Simulation summary

We ran r2SCAN meta-GGA on the Ti-Pt-Zn compound TiPtZn (No. 189) and found that its real dielectric function ε1(633 nm) is -0.22 and its imaginary part of the dielectric constant at a wavelength of 633 nm is 27.